{"compound": "BaPbHf2O6", "space_group": "#8", "method": "HSE06", "highest zone-centre vibration of the computed cell [cm⁻¹]": 638.6}
{"compound": "Ta4Cu2Ni", "space_group": "#65", "method": "EAM (force field)", "highest zone-centre vibration of the computed cell [cm⁻¹]": 324.0, "energy of mixing from Ta4Cu3 and Ta4Ni3 in the P6/mmm structure [meV/atom]": 5.223}
{"compound": "Mg2Cd3S5", "space_group": "#8", "method": "PBEsol", "highest zone-centre vibration of the computed cell [cm⁻¹]": 345.9}
{"compound": "BaSrSeSO8", "space_group": "#156", "method": "MACE-MPA-0 (machine-learned potential)", "highest zone-centre vibration of the computed cell [cm⁻¹]": 1068}